Calculated properties

* NaLiTaNbO$_6$ (R3): MACE-MPA-0 (machine-learned potential) volume 11.8 Å³ per atom